compound; symmetry; system; method; remark; result
La2RuPt3As4; P-4m2; -; r²SCAN; -; "lattice constant a 4.360 Å; lattice constant c 10.18 Å"
HfPtGe; Pnma; (001) surface, 7.6 Å film; LDA; doubtful: it includes the strain energy of another functional's geometry; surface energy 2.32 J/m2
TaPtNiCu; I-4m2; -; SevenNet-0 (machine-learned potential); -; energy of formation -0.37 eV/atom
Ta3AsP2; P-6m2, no. 187; -; HSE; doubtful: it includes the strain energy of another functional's geometry; energy of formation -0.98 eV/atom
FePtPdNi5; Pmmm, no. 47; neutral nickel vacancy defect (Vac_Ni) (next to 2 Fe, 8 Ni and 2 Pt), 32-atom supercell; r²SCAN; -; "mean outward shift of the defect site's first shell of neighbours -0.022 Å; largest shift of a host atom 0.032 Å"
FePd7; Fm-3m, no. 225; neutral iron antisite on the palladium site (Fe_Pd) (next to 12 Pd), Fe-rich environment, 32 atoms per supercell; N12; doubtful: it includes the strain energy of another functional's geometry; defect formation energy -0.46 eV
Ni2Cu7; P-62m, no. 189; -; r²SCAN; -; density of states within about 0.4 eV of the Fermi level 0.632 states/eV per atom
(100)-oriented Fr2HgF2Cl2 surface; I4/mmm, no. 139; 9.9-Å-thick slab; HSE; -; surface energy 0.15 J/m2
Li2MnSiO4; Pmn21; neutral O vacancy (site 3 of 3), 32-atom cell; DD-RSH-CAM; -; "theoretical widest gap near the Fermi level 5.510 eV; theoretical gap between filled and empty levels 5.510 eV; net spin moment of the cell 20 μB; largest spin moment on one atom 4.678 μB"
W6AgRh17; C2, no. 5; -; vdW-DF3-opt1; -; density of states within about 0.4 eV of the Fermi level 0.719 states/eV per atom
MnFe2Co3Ni6; P2/m, no. 10; neutral iron vacancy defect (Vac_Fe), 24-atom supercell; GGA-PBEsol; -; "density of states within about 0.4 eV of the Fermi level 1.231 states/eV per atom; spin polarisation near the Fermi level -18.79 %; net spin moment of the cell 28.76 μB; largest spin moment on one atom 2.732 μB"
(001)-oriented VGa2Al8 surface; P-1, no. 2; 13.9-Å-thick slab; LDA; -; density of states within about 0.2 eV of the Fermi level 0.561 states/eV per atom
ZrSnS4; -; neutral tin antisite on the zirconium site (Sn_Zr) in a sheet, 36-atom supercell; optPBE-vdW; -; ionization energy 6.86 eV
SrInSn4; Immm, no. 71; neutral indium vacancy defect (Vac_In), relative to the pure elements, supercell of 24 atoms; HSE; doubtful: it includes the strain energy of another functional's geometry; defect formation energy 0.12 eV
Nb9BiS17; R3m, no. 160; -; rMS-RPBEl; -; density of states within about 0.4 eV of the Fermi level 0.462 states/eV per atom
MgYPdAg; F-43m; (110) surface, 7.2 Å film; GGA-PBEsol; -; work function 3.53 eV